DFT results

We ran PBE on wurtzite GaSb (101̄0) (No. 186) (3.8 Å film) and found that its mean distance to the nearest neighbour is 2.662 Å, its distance between the film's outermost nuclei is 2.075 Å and its shortest distance between two atoms is 2.662 Å.
We ran r²SCAN on Al₄GeO₈ (No. 12) and found that its calculated smallest direct gap is 4.457 eV.
When Fe₃Cu (No. 221) is calculated with PBEsol, the bulk modulus is 173 GPa.
When a Si atom occupying an As lattice site in NbAsO₅ (No. 129) (1 in 4) is calculated with PBEsol, the calculated widest gap near the Fermi level is 3.291 eV and the calculated gap between filled and empty levels is 0.000 eV.
When a vanadium atom occupying a Ti lattice site in ordered Hf₀.₅Ti₀.₅Cl₄ (No. 3) (1 in 4) is calculated with PET-OMat-S+D3(BJ) (machine-learned potential), the substitution energy is 2.36 eV.
When ordered CdSe₀.₅Te₀.₅ (112̄0) (No. 156) (6.7 Å film) is calculated with HSE06@PBE, the ionization energy is 6.06 eV.
We ran LDA on a Ge atom occupying an Al lattice site in Pt₂CuAl (No. 123) (1 in 8) and found that its density of states within about 0.4 eV of the Fermi level is 0.205 states/eV per atom.
We ran LAK on YSeH (P-6m2) and found that its calculated smallest direct gap is 2.540 eV.
We ran PBE on ordered Si₀.₅Ge₀.₅O₂ (010) (No. 65) (9.3 Å film) and found that its surface energy is 1.01 J/m².
When a Cd atom occupying a Na lattice site in cubic Laves phase NaAu₂ (1 in 8) is calculated with r²SCAN, the substitution energy is 0.68 eV.
When the (010) surface of InGaN2 (Cm) (5.0 Å film) is calculated with HSE06@PBE, the electron affinity is 4.50 eV.
When TiTaGeSi₃ (No. 5) is calculated with PET-OMAD-S (machine-learned potential), the bulk modulus is 153 GPa.
When a neutral vacancy on the Se sublattice (site 1 of 3) in As₂Se₃ (No. 12) (30-atom cell) is calculated with PBE+D3(BJ), the mean outward shift of the defect site's first shell of neighbours is -0.160 Å and the largest shift of a host atom is 0.658 Å.
We ran PET-OMat-S (machine-learned potential) on Bi₂FeRuO₆ (No. 146) and found that its elastic Debye temperature is 280.9 K.
We ran HSE06+D3(BJ) on a neutral Y-on-Sc antisite in Y₂Sc₂InN₅ (No. 12) (30-atom cell) and found that its calculated widest gap near the Fermi level is 1.748 eV and its calculated gap between filled and empty levels is 1.748 eV.
When MgCdZn₂O₄ (010) (No. 8) (5.0 Å film) is calculated with PBEsol, the surface energy is 1.04 J/m².
When bcc Ta (110) (9.3 Å film) is calculated with PBEsol, the density of states within about 0.2 eV of the Fermi level is 1.274 states/eV per atom.
When Zn substituting for In (site 2 of 3) in In3Ga5N8 (P3m1) (11.1% Zn) is calculated with PBE, the lattice constant a is 3.330 Å, the lattice constant c is 21.94 Å, the mean distance from the doped site to its 4 nearest neighbours is 2.029 Å and the change in volume per atom is -1.384 %.
We ran HSE06@PBE on a sheet of WSSe (remark: doubtful) and found that its ionization energy is 5.95 eV.
When Ge₈S₄Te₃Se (No. 8) is calculated with revPBE (remark: doubtful: it includes the strain energy of another functional's geometry), the formation energy is -0.10 eV per atom.
We ran PET-MAD-S 1.6 (machine-learned potential) on Cs₂MgZnF₆ (No. 225) and found that its transverse speed of sound in a polycrystal is 2.607 km/s and its elastic Debye temperature is 352.3 K.
In experiments on bulk HgSe (F-43m), the band gap is 0.0 eV (zero-gap material). When the (110) surface of zinc-blende HgSe (F-43m) (10.9 Å film) is calculated with WC, the calculated smallest direct gap is 0.280 eV.
We ran PBE on a 2D slab of Hf₂P₃I₃ (No. 6) (1 layer) (remark: doubtful) and found that its work function is 5.11 eV.
When a neutral vacancy on the Al sublattice (site 2 of 3) in Ag₂Al₅ (No. 166) (28-atom cell, Ag-rich) is calculated with PBE (remark: doubtful: it includes the strain energy of another functional's geometry), the formation energy is 0.57 eV.